First-principles data

According to transition-state theory on r2SCAN+rVV10, the reaction Ru(tmm)(CO)3 → Ru(tmm)(CO)2* + CO (Ru(tmm)(CO)3 = tricarbonyl(trimethylenemethane)ruthenium) at a full inhibitor layer of (dimethylamino)trimethylsilane (bound by SiMe3(NMe2) + H* → SiC3H9* + C2H7N; 2.5 per nm²) on amorphous HfO2 surface with an OH density of 6.7 nm⁻² (1.19 nm² supercell, gas pressure 10 Pa) (remark: not checked against measurements; a higher saddle may lie on the way; an unconfirmed saddle; one patch of a glass that a learned potential made; the separated products may be too high; with estimated vibrations) has a log10 of net reaction events per site per second at 150 °C, disregarding competing reactions of -27.8, a log10 of net reaction events per site per second at 250 °C, disregarding competing reactions of -22.6 and a log10 of net reaction events per site per second at 350 °C, disregarding competing reactions of -19.0.